Calculated properties

FeSc3O (No. 221) (-0.5% (111) biaxial strain) was studied in r²SCAN, where its cell parameter a equals 4.342 Å, its density ρ equals 4.194 g/cm3, its avg. NN distance rNN equals 2.349 Å, its minimum first-shell distance around O equals 2.171 Å, its maximum distance from O to its first-shell neighbors equals 2.171 Å and its (111) out-of-plane strain equals 0.316 %.
Au2Cr (No. 69) was studied in r²SCAN, where its cell parameter a equals 4.078 Å, its unit-cell parameter b equals 4.126 Å, its unit-cell edge length c equals 11.93 Å, its density ρ equals 14.76 g/cm3 and its avg. NN distance rNN equals 2.786 Å.
Within r²SCAN, Si7C (P-4m2) (at 10 GPa) is found to have a cell parameter a of 3.554 Å, a unit-cell edge length c of 10.18 Å, a density ρ of 2.695 g/cm3, an avg. NN distance rNN of 2.159 Å, a minimum first-shell distance around C of 2.011 Å and a maximum distance from C to its first-shell neighbors of 2.011 Å.
ScInS2 (R-3m) (-0.5% biaxial strain in the (0001) plane) was studied in HSE06, where its cell parameter a equals 3.736 Å, its unit-cell edge length c equals 22.44 Å, its density ρ equals 4.112 g/cm3, its avg. NN distance rNN equals 2.732 Å, its minimum first-shell distance around S equals 2.590 Å and its maximum distance from S to its first-shell neighbors equals 2.590 Å.